DFT results

rev-vdW-DF2//r²SCAN+rVV10 predicts that the etch step (*O)3SiF + H2O(g) → (*O)2SiF(OH) + *OH (H2O breaking the Si-O back bond) on amorphous SiO2 with 4.1 OH per nm² (at a site where one Si atom starts bonded to F at 1.59, O at 1.60, O at 1.63, O at 1.63 Å, 1.45 nm² cell) (remark: r2SCAN+rVV10 missed its lab check on barriers; one patch of a glass that a learned potential made; one site of one small amorphous model; the reference surface relaxed to a lower form; the surface is metastable, as it has a lower form) has an intrinsic activation energy (relative to the adsorbed reactant) of 1.36 eV, a relative energy of the transition state, with the separated reactants as zero of 0.67 eV and an energy barrier for the back reaction of 1.79 eV.